r2SCAN+rVV10 predicts that the band of the O-H stretch of weakly hydrogen-bonded OH bonded to Si (the higher in wavenumber of 2 such; 2 modes per cell) at the reacting site before the step Hf-O-H* + HfCl4 → Hf-O-HfCl3* + HCl (earlier: HfCl4 binds at O-H and loses Cl as HCl, then H2O replaces the grafted group's Cl with OH, releasing HCl (three times)) on α-cristobalite SiO2(101) with 4.9 single silanols per nm² (1.6 nm² cell) has a d_avg of the bonds involved in the stretching mode of 0.965 Å, a longitudinal Cartesian force constant between the bonded atoms of 48.7 eV/Å² and a H-bond contact distance between H and O of 2.52 Å.